{"compound": "cubic ScN", "space_group": "Fm-3m", "system": "γ-line for a rigid shift of 1/2[1-10] on the (110) plane", "method": "PBEsol on r²SCAN geometries", "remark": "not checked against measurements", "unstable stacking energy, atoms relaxed only perpendicular to the fault plane [mJ/m²]": 1622}
{"compound": "cubic NiAl", "space_group": "Pm-3m", "system": "γ-line for a rigid shift of 1/2[1-11] on the (110) plane", "method": "LDA on r²SCAN geometries", "remark": "not checked against measurements", "unstable stacking energy, atoms relaxed only perpendicular to the fault plane [mJ/m²]": 931, "generalised stacking fault energy at complete slip, with relaxation restricted to the normal direction [mJ/m²]": 830}